1. orthorhombic AlHTe (space group #43): r2SCAN meta-GGA theoretical band-gap energy 3.1 eV